Computed values

Calculations on NaCl-type ThGe(100) deposited on orthorhombic NaAlF4(010) with r2SCAN+rVV10 with HSE06 band edges (remark: this method failed a lab check: a barrier's change between two metals on one substrate) yield an electron barrier of 2.37 eV and a hole barrier of 6.92 eV.

With HSE06 + spin-orbit coupling, we obtain for the GaAs–Ga0.5625In0.4375As heterointerface on GaAs(001) an electron barrier from the first layer into the second of -0.357 eV, a hole barrier from the first layer into the second of -0.163 eV, a calculated first layer's gap of 1.304 eV and a calculated second layer's gap of 0.784 eV.

Calculations on rhombohedral Sr2NI(11-20) with a monoclinic BeP2(110) overlayer with r2SCAN+rVV10 yield a work of separation of 1.28 J/m², a shortest distance across of 1.70 Å and an interface dipole of 2.93 eV.

Calculations on orthorhombic Ba2ZnAs2(110) covered by monazite-type LaVO4(001) with r2SCAN+rVV10 with HSE06 band edges yield a valence offset (film less substrate) of -4.51 eV and a conduction offset (film less substrate) of -0.51 eV.

Calculations on GaN covered by Tb0.8Mg0.2O1.4 with dielectric-dependent PBE0 (remark: a learned potential made the glass; 4f levels left out) yield a calculated insulator gap of 5.451 eV.

Calculations on Mg(0001) on ZrO2(−111) (baddeleyite structure) with r2SCAN+rVV10 yield a spacing of 1.53 Å.

With r2SCAN+rVV10, we obtain for Pmc21 AlGaN2(010) on Fm-3m TiC(100) (remark: an idealized interface; this method failed its lab check) an inverse interface capacitance with frozen ions of 0.2 m²/F and an added equivalent oxide thickness with frozen ions of 0.1 Å.

With HSE06 + spin-orbit coupling, we obtain for the Ga0.375In0.625As–In0.6875Ga0.3125As0.75Sb0.25 heterointerface on GaSb(001) an electron barrier from the first layer into the second of 0.054 eV, a hole barrier from the first layer into the second of -0.123 eV, a calculated first layer's gap of 0.168 eV and a calculated second layer's gap of 0.098 eV.

Calculations on IrSi/Si(100), with interfacial Ba with r2SCAN with HSE06 band edges (remark: this method failed its lab check) yield an electron barrier of 0.44 eV and a hole barrier of 0.68 eV.

With r2SCAN with HSE06 band edges, we obtain for the ZrO2–Fe3Ir interface (remark: a learned potential made the glass; doubtful) a hole barrier of 3.455 eV.

Calculations on P42/mnm MoO2(100) on R-3 La4Ti3O12(0001) with r2SCAN+rVV10 with HSE06 band edges (remark: this method failed a lab check: a barrier's change between two metals on one substrate) yield an electron barrier of 3.74 eV and a hole barrier of 0.76 eV.

With r2SCAN+rVV10, we obtain for orthorhombic KCuO2(110) with a hexagonal WB2(0001) overlayer a shortest distance across of 2.11 Å and an interface dipole of 2.22 eV.

With r²SCAN, we obtain for PdSn3 on GaSb(001) an interface energy of 0.36 J/m².

Calculations on ScB12/α-Ga2O3(11-20) with r2SCAN with HSE06 band edges (remark: this method failed its lab check) yield an electron barrier of -0.05 eV and a hole barrier of 4.67 eV.

Calculations on Pm-3m SrMg(110) on P4/mbm Mo3B2(100) with r2SCAN+rVV10 yield a work of separation of 2.55 J/m², a shortest distance across of 2.79 Å and a contact potential of -1.62 eV.

With r2SCAN+rVV10, we obtain for P63/mmc Al5C3N(0001) on P-3m1 TiS2(0001) a work of separation of 0.91 J/m², a shortest distance across of 2.52 Å and an interface dipole of -1.31 eV.

Calculations on hexagonal WS2(0001) with an InSe(0001) (P63/mmc) overlayer with r2SCAN+rVV10 yield a work of separation of 0.24 J/m², a shortest distance across of 3.45 Å and an interface dipole of 0.07 eV.

Calculations on 1L-ZrNCl in contact with PdTe2 with r2SCAN+rVV10 with HSE06 band edges (remark: this method failed a lab check: a barrier's change between two contacts, against spectra) yield an electron barrier of 0.286 eV and a hole barrier of 2.595 eV.

With r2SCAN+rVV10, we obtain for tetragonal HgCdTe2(100) [zincblende (110)] covered by γ-AgI(110), coincidence cell 2 (remark: not checked against measurements) a valence offset (film less substrate) of -0.37 eV and a conduction offset (film less substrate) of 1.13 eV.

Calculations on 1L-HfSe2 in contact with Bi(0001) with r2SCAN+rVV10 yield a unrelaxed work of separation of 0.294 J/m², a spacing of 3.22 Å, a work function of the contact of 4.148 eV and a change of vacuum level on adding the sheet of 0.764 eV.

With HSE06 + spin-orbit coupling, we obtain for the InAs–Ga0.8125In0.1875Sb heterointerface on GaSb(001) an electron barrier from the first layer into the second of 0.796 eV, a hole barrier from the first layer into the second of -0.634 eV, a calculated first layer's gap of 0.263 eV and a calculated second layer's gap of 0.425 eV.

Calculations on CuAl2/3C-SiC(100) with r²SCAN yield an interface energy of 1.92 J/m².

With r2SCAN+rVV10, we obtain for tetragonal Ga2AsP(100) [zincblende (110)] with a trigonal Er2O2Se(01-11) overlayer a work of separation of 0.90 J/m², a shortest distance across of 2.03 Å and an interface dipole of -1.23 eV.

Calculations on TaPt3/AlGaN2(0001) with r2SCAN with HSE06 band edges (remark: this method failed its lab check) yield an electron barrier of 1.80 eV and a hole barrier of 2.38 eV.

Calculations on amorphous In0.6Y0.4O0.91N0.39 on GaAs with r2SCAN with hybrid band edges (remark: a learned potential made the glass; this method failed its lab check) yield an electron barrier of -0.629 eV and a hole barrier of 1.632 eV.

With r2SCAN+rVV10, we obtain for L-Mg2NF(001) with a cubic InSb(100) overlayer a work of separation of 0.63 J/m², a shortest distance across of 2.28 Å and an interface dipole of 1.40 eV.

Calculations on InGaSb2 covered by AlTaO4 with r2SCAN with hybrid band edges (remark: a learned potential made the glass; this method failed its lab check) yield an electron barrier of 2.535 eV and a hole barrier of 3.706 eV.

With r2SCAN+rVV10 with HSE06 band edges, we obtain for F-43m BP(100) on Pnma BiF3(010) a valence offset (film less substrate) of 4.70 eV.

Calculations on cubic Si(111) with a cubic C(111) overlayer with r2SCAN+rVV10 yield a shortest distance across of 1.95 Å.

With r2SCAN+rVV10 with HSE06 band edges, we obtain for P-3m1 CaZn2As2(0001) on Fm-3m HfO2(111) a valence offset (film less substrate) of 4.15 eV and a conduction offset (film less substrate) of -0.07 eV.

With r2SCAN+rVV10 with HSE06 band edges, we obtain for trigonal Li2ZrF6(10-10) covered by eulytite-type Bi4Ge3O12(100) a valence offset (film less substrate) of 2.87 eV.

Calculations on orthorhombic Ag2O3(010) covered by orthorhombic GeSe(001) with r2SCAN+rVV10 with HSE06 band edges yield a valence offset (film less substrate) of 1.30 eV and a conduction offset (film less substrate) of 0.93 eV.